Simulation summary

| Formula | Space group | Method | Wulff shape elongation | Degree of flatness of the equilibrium particle shape | Wulff-shape surface energy Σγ_hkl A_hkl/ΣA_hkl [J m-2] | 5 nm particle formation energy [eV atom⁻¹] |
|---|---|---|---|---|---|---|
| NaBiSe₂ | R3̄m, No. 166 | r2SCAN+rVV10 | 1.01 | 1 | 0.42 | -0.764 |